Simulation summary

Within r²SCAN molecular dynamics, the recoil ejection of Cl from the surface of initially bare cubic TaN(100), then modified (added Cl: 1.3 per nm²) (0.77 nm² slab at 0 K, outermost Cl with 1 bond to substrate Ta, launched at 4.672 eV along the outward normal, single run) (remark: the fragment may still share charge with the slab where its flight was stopped) is found to have a restoring force on the chlorine atom at t = 10.37 fs of 1.96 eV/Å, a restoring force on the chlorine atom at t = 22.63 fs of 1.70 eV/Å, a restoring force on the chlorine atom at t = 36.84 fs of 1.14 eV/Å, a restoring force on the chlorine atom at t = 50.3 fs of 0.70 eV/Å and a restoring force on the chlorine atom at t = 67.14 fs of 0.48 eV/Å.
The recoil ejection of Cl from the surface of HCl-modified (3.4 nm⁻²) reconstructed a-Si3N4 surface with NH2 and NH (kick along the outward normal to the Cl atom, which has no covalent bonds to the surface and lies 1.36 Å below the highest atom, 1.16 nm² cell at 0 K, one trajectory after a recoil of 5.67 eV) was studied in r²SCAN molecular dynamics (remark: a learned potential made the glass), where its restoring force on the chlorine atom at t = 10.3 fs equals 0.57 eV/Å, its restoring force on the chlorine atom at t = 19.3 fs equals 0.71 eV/Å, its restoring force on the chlorine atom at t = 28.3 fs equals 0.75 eV/Å, its restoring force on the chlorine atom at t = 38.8 fs equals 0.72 eV/Å, its restoring force on the chlorine atom at t = 49.3 fs equals 0.66 eV/Å and its restoring force on the chlorine atom at t = 59.8 fs equals 0.59 eV/Å.